DFT results

Ti3NbRu4 in P4/mmm, No. 123 was studied in r2SCAN+SOC, where its density of states within about 0.4 eV of the Fermi energy equals 0.541 states/eV per atom.
Ba2DyNbO6 in Fm-3m, No. 225 was studied in HSE, where its maximum spin magnetic moment on a single atom equals 4.998 μ_B.